* InGaZnO4 (space group No. 10), Ga-vacancy pair (Ga_Zn–V_O), with an ordered cation distribution, O site with local environment 2 Ga + 2 Zn, mean neighbour distance 1.99 Å, net spin moment 1 μB when the charge is +2 and 0 μB when it is +1, in a metastable geometry when it is +2: HISS (remark: one charge is never the lowest (negative U); the pair isn't bound at some charges; such values missed their lab check) Eem for electron capture at q = +2 (vertical, if radiative) 0.43 eV, vertical photoionisation energy for electron release from charge state +1 3.18 eV, vertical transition energy for radiative hole capture, initial charge state +1 0.86 eV, E_opt (vertical), hole photoionization to the valence band from charge +2 3.61 eV